DFT results

PdSe in P63/mmc by DFT-PBE (remark: doubtful: it includes the strain energy of another functional's geometry) → ΔE (vs. P42/m phase) 36.97 meV per atom